Q: What does DFT (r2SCAN) give for the (001) surface of CaSn(AsO4)2 (C2/m) (ending in half a plane of Ca over O)?
A: The outer atoms move out from slab middle (Ca) is -0.38 Å.

Task: estimate the hybrid DFT (HSE06) result for Ba on Hf's site in monoclinic HfO2 (P21/c).
Answer: metastable transition level above valence band (-1/-2) 1.51 eV and metastable transition level below conduction band (-1/-2) 4.18 eV